First-principles data

compound  system  functional  remark  result
bare β-Si3N4(0001)  C atom (in C6H18N3Si; bonded to 3 H and N; C-N 1.50 Å; one of 4 alike) of reacted SiH(NMe2)3 (split into C6H18N3Si (on N and Si) and H (on N)), coverage 0.67 per nm²  r2SCAN ΔSCF on r2SCAN+rVV10 geometries  not checked against measurements; the surface is metastable, as it has a lower form; other products may be lower  core-level C 1s binding-energy shift (relative to C bonded to 3 H and N in gaseous SiH(NMe2)3) 0.10 eV; initial-state part of the C 1s shift (relative to C bonded to 3 H and N in gaseous SiH(NMe2)3) 1.38 eV; final-state (screening) part of the C 1s shift (relative to C bonded to 3 H and N in gaseous SiH(NMe2)3) -1.28 eV
SiO₂ (amorphous, dried, strained and exposed Si, free OH: 1.4/nm²)  C atom (bonded to H, 2 C and Zr; one of 5 alike) of intact adsorbed ZrCp(NMe2)3, coverage = 0.69/nm2  PBEsol ΔSCF on r2SCAN+rVV10 geometries  not checked against measurements; one small patch, and a learned potential made the glass; the surface is metastable, as it has a lower form; partly dissociated, with a bond stretched by over 18%; at best metastable, as a reacted form is lower  core-level C 1s binding-energy shift (relative to C bonded to H, 2 C and Zr in gaseous ZrCp(NMe2)3) 1.29 eV